Computed values

- gas-phase reaction GeCpMe3 → GeMe3 + Cp: PBE0-D3(BJ) shortest Ge-C distance to the leaving ligand in the reactant 2.011 Å, longest Ge-C distance to the leaving ligand in the reactant 3.609 Å, total Wiberg-Mayer bond order to the leaving ligand 0.87, relaxed force constant of the bond that breaks 188 N/m, Bader charge on the leaving ligand in the reactant -0.45 e, electronic dissociation energy to unrelaxed fragments 331 kJ/mol